DFT results

non-crystalline Si<sub>2</sub>N<sub>2</sub>O, reaction Si-O + HBr → Si-Br + H-O of one molecule with one Si-O bond, single typical site: bond length 1.63 Å, Si under attack with 2 O and 2 N neighbors, departing O with 2 Si neighbors and a bond angle of 135°
functional: PBE0-D3(BJ) on r2SCAN+rVV10 geometries
remark: the same calculation in r2SCAN+rVV10 missed its lab check on reaction energies; a learned potential made the glass
reaction energy (from the free gas and the empty glass, negative if favourable): 1.88 eV